Computed values

We ran r2SCAN on Sr2Rh4AuSb3 (P-4m2) and found that its electrons per atom (filled shells, Sb 5p) is 3.6 and its band centre from the Fermi level (filled shells, Sb 5p) is -3.72 eV.
When Pd2ZrIn (P63/mmc) is calculated with r2SCAN, the nearest neighbours (Pd–In) is 2.70 Å and the nearest neighbours (Pd–Zr) is 2.88 Å.
We ran r2SCAN+rVV10 on Cl$_{12}$La$_7$Zn (R-3) and found that its volume is 30.1 Å³ per atom.
We ran r2SCAN on Au$_2$Ga$_2$ScZn$_2$ (R-3m) and found that its bulk modulus is 105 GPa.
We ran r2SCAN on As$_2$Hf$_7$P$_2$ (Imm2) and found that its interband ε2 (3 eV) is 14 and its interband ε2 (5 eV) is 9.4.
We ran r2SCAN+rVV10 on Ba2LiRbI6 (R3) and found that its volume is 47.0 Å³ per atom.
We ran r2SCAN on Ga$_4$Sn (C2/m) and found that its elastic constant (C46) is -0.7 GPa.
When SrIrZnSn2 (P4/nmm) is calculated with r2SCAN, the states at Fermi level with spin-orbit coupling is 0.41 per eV per atom.
We ran r2SCAN on AuPd$_4$Rh (C2/m) and found that its mean Bader charge (Rh) is 0.14 e, its mean Bader charge (Pd) is 0.00 e and its mean Bader charge (Au) is -0.16 e.
When TaFe5Pt6 (Cmmm) is calculated with r2SCAN, the states at the Fermi level per eV per atom of its element (Ta 5d) is 0.58, the states at the Fermi level per eV per atom of its element (Fe 3d) is 0.65 and the states at the Fermi level per eV per atom of its element (Pt 5d) is 0.22.
We ran r2SCAN on Pm2TbYN4 (P2/m) and found that its distance to the next valence band is 0.00 eV.
We ran HSE06 on CdVI4 (C2/m) and found that its calculated least direct gap is 3.01 eV and its calculated band gap with spin-orbit coupling is 2.68 eV.